Tl2Cu2SnSe4 [Fmm2], (110) surface, 4.0 Å film / DFT (LDA) / computed VBM–CBM gap: 0.86 eV